DFT results

Formula; Space group; Case; Functional; Remark; Electron effective mass [electron masses]
WSeTe; No. 187; (0001) in-plane biaxial strain of +1.5%; LDA; -; 0.43
YGaAl₂N₄; No. 111; strained +5.4% in shear between [110] and [001]; RPBE; -; 0.24
BaSrTi₂O₆; No. 99; (001) in-plane biaxial strain of +1.5%; PBEsol; -; 0.58
cotunnite-type SrH2; Pnma; -3.6% biaxial strain in the (001) plane; TPSS; -; 0.57
Ba₃ZrTi₂O₉; No. 25; strained +3.38% in shear between [100] and [010]; PBE; -; 0.76
BaAl₂SnO₆; No. 155; at 2.5 GPa; PBEsol; doubtful: the gap is so narrow that the bands may be inverted; 0.19
MgLa₂O₄; No. 139; (001) in-plane biaxial strain of -0.8%; PBEsol; -; 0.53
ordered MoS₁.₅Se₀.₅; -; 2D sheet, +1% equibiaxial in-plane strain; SCAN; -; 0.41
β-Ge₃N₄; -; -1% [0001] uniaxial strain; PBE; -; 0.24
HfSiO₄; No. 5; -; PBE; -; 0.67
ordered PbS₀.₅Se₀.₅; -; 2D sheet, +1% equibiaxial in-plane strain; PBEsol; doubtful; 0.14
Sr₂HfTiO₆; No. 123; -; PBE+U; -; 0.65